First-principles data

Zn2Ba3As4(010) in C2/m (4.5 Å thin film) was studied in PBE, where its valence band maximum below the vacuum level equals 2.69 eV. Within PBEsol, Ti2LaKO6(100) in I-42m (11.1 Å thin film) is found to have a valence band maximum below the vacuum level of 6.03 eV. Within HSE06@PBE, a sheet of Ge4SSe2Te is found to have a valence band maximum below the vacuum level of 4.61 eV. An ultrathin sheet of BSb was studied in RPBE, where its valence band maximum below the vacuum level equals 4.33 eV.